DFT results

Experimentally, Nb2Se3 (P21/m) has a density of 7.012 g/cm³ (Mo2S3 type, X-ray density, X-ray diffraction). At the r²SCAN+rVV10 level, niobium selenide (Nb2Se3) [P2_1/m] shows a density of 6.93 g/cm³, an energy above competing phases of 29 meV/atom, a cohesive energy of 5.35 eV/atom and a states at Fermi level of 0.40 per eV per atom.
In the lab, GeSe2 (amorphous) shows a density of 4.22 g/cm³. According to optB88-vdW, GeSe2 [P-3m1] has a density of 5.43 g/cm³, an energy above competing phases of 107 meV/atom and a states at Fermi level of 0.35 per eV per atom.